Simulation summary

compound	space group	system	functional	remark	result
Co₃Pd₃Ni	R3m	-	vdW-DF2	-	magnetic moment 0.94 μB/atom
BaNb₇O₉	P4/mmm	Ag substitutional on Nb (AgNb) (site 3 of 3), 7.14% Ag doping	DFT (r2SCAN)	-	a-axis length 4.193 angstrom; lattice parameter c 12.58 angstrom; average distance from the dopant site to its 4 nearest neighbors 2.323 angstrom; relative variation of the volume per atom 0.686 %
Mg₅Pt₆Ni	Immm	neutral Ni on the Mg site (NiMg) (site 1 of 3), calculated in a cell of 36 atoms	DFT (PBEsol)	-	near-Fermi-level density of states (DOS, window half-width ≈ 0.4 eV) 0.634 states/eV per atom; spin polarization ratio near the Fermi energy -8.86 %; net spin magnetic moment per cell 0.679 Bohr magnetons; largest local spin magnetic moment μ_spin 0.345 Bohr magnetons
Co₅Al₂Ga₄	Imm2	-	DFT (PBEsol)	-	formation enthalpy -0.42 eV/atom
Y₂V₂O₇	C2/m	-	HISS	doubtful: the run may have ended in a false, metastable or unconverged electronic or spin state	calculated band gap 1.30 eV
SnZrO₃	R3̄	-	TASK	doubtful	effective mass of electrons 1.52 m_e
TiV₃Ru₈Ni₄	I4/mmm	-	DFT (r2SCAN)	-	density 10.16 g/cm³; average nearest-neighbour interatomic distance 2.572 angstrom; a-axis length 7.525 angstrom; lattice parameter c 7.182 angstrom; mean V–neighbor distance (12 nearest neighbors) 2.612 angstrom; mean Ti–neighbor distance (12 nearest neighbors) 2.647 angstrom
Sc₃BiTe₂	Immm	-	DFT-LDA	-	near-Fermi-level density of states (DOS, window half-width ≈ 0.2 eV) 0.674 states/eV per atom
Sr₂CoPdN	P4/mmm	Ba substitutional on Sr (BaSr), 1/12 substitution	DFT (PBEsol)	-	substitutional energy 0.25 eV
YHf₅In₈	Cm	intermediate pair configuration	PET-OMat-S (machine-learned potential)	doubtful: the result may have an error that comes from the set-up or the analysis	binding energy Eb of the defect pair (negative for attraction) -0.348 eV
ScBi₂SbTe₆	Pm	-	DFT-LDA	-	hole eff. mass (directional harmonic avg.) 0.214 m_e
RuO2	C2/m	Cl substituting for O (site 1 of 3), 1 in 24	BEEF-vdW	-	near-Fermi-level density of states (DOS, window half-width ≈ 0.4 eV) 0.632 states/eV per atom
Sr2Ni3	-	(100) film, about 8 Å thick	SOGGA	-	work function 2.78 eV
GaAl₂As₂Sb	Imm2	(010) facet, 18.5 Å thick film	hybrid DFT (HSE06)	-	electron affinity χ 3.93 eV
Nb₃MoCN₂	Immm	(100) facet, 10.9 Å thick film	PET-OMat-S (machine-learned potential)	-	surface formation energy 1.24 J/m^2
Au2Cu	I4/mmm	(001) surface, 21.9 Å film	hybrid DFT (HSE06)	-	near-Fermi-level density of states (DOS, window half-width ≈ 0.2 eV) 0.249 states/eV per atom
CuMn₂Ge₂	P2/c	As substitutional on Ge (AsGe) (6-fold site), 1/12 substitution	DFT (PBEsol)	-	substitutional energy 0.03 eV
W2Mo3S10	Cm	-	r2SCAN+D3(BJ)	-	hole eff. mass (directional harmonic avg.) 0.684 m_e
Y3NiGa3Si2	P-62m	(10-10) surface, 17.6 Å film	DFT-LDA	-	work function 3.29 eV
Sr₄CrFeO₆	C2/m	-	MACE-MPA-0 (machine-learned potential)	not the ground state	mean atomic volume 15.6 Å^3/atom
Nb₅Cr₄Fe	P4/mmm	(101) facet, 6.0 Å thick film	hybrid DFT (HSE06)	-	magnetic moment 0.92 μB/atom
Sc₂Se	-	(100) slab, ≈7 Å thick, Sc → Lu substitution at the outermost Sc sites	DFT (r2SCAN)	-	near-Fermi-level density of states (DOS, window half-width ≈ 0.2 eV) 0.903 states/eV per atom
TiVO₄	I4₁md	-	LDA+U	-	largest local spin magnetic moment μ_spin 0.999 Bohr magnetons
NaCN₄H₃O	Pmma	P substitutional on C (PC), 1/4 substitution	r2SCAN+D3(BJ)	doubtful	calculated largest gap near EF 1.674 eV
CsMgBr₃	P6₃/mmc	(101̄0) facet, 19.6 Å thick film	LAK	-	VBM depth below vacuum 6.15 eV
ZrIn2Ga	P4/mmm	Ta substituting for Zr, 1 in 8	DFT (r2SCAN)	-	a-axis length 4.162 angstrom; lattice parameter c 4.738 angstrom; average distance from the dopant site to its 12 nearest neighbors 3.044 angstrom; relative variation of the volume per atom -0.857 %
FeCo2Ni2	R-3m	(10-11) surface, 8.5 Å film	DFT (PBEsol)	-	work function 4.73 eV
GaAl₄BP₆	Cm	-	r2SCAN+rVV10	-	calculated band gap 1.28 eV
Y₅SiSe₅	P1̄	neutral interstitial Se (Seᵢ), 33-atom host supercell, chemical potentials taken from the elemental phases	DFT (r2SCAN)	-	E_f 0.66 eV
MgMnGe	P4/nmm	(100) facet, 5.7 Å thick film	DFT (PBEsol)	-	surface formation energy 1.51 J/m^2
Si₅C₃	I4̄2m	neutral C on the Si site (CSi) (4-fold site), calculated in a cell of 32 atoms	DFT (r2SCAN)	-	calculated largest gap near EF 0.536 eV; calculated HOMO-LUMO gap 0.536 eV
In2Cu2Sn	C2/c	-	DFT (PBEsol)	-	mean atomic volume 19.7 Å^3/atom